Calculations on CoCuSn₃ [#186] with vdW-DF-C09 yield a density of states within about 0.2 eV of the Fermi energy of 0.439 states/eV per atom.
Calculations on FeBiO₄ [#88] with PBEsol yield a density of states within about 0.4 eV of the Fermi energy of 0.426 states/eV per atom, a spin polarization near the Fermi level of 53.55 %, a GH of 34.88 GPa, a Hill Young's modulus EH of 95.51 GPa, an elastic constant C11 of 185.7 GPa and an elastic constant C12 of 144.4 GPa.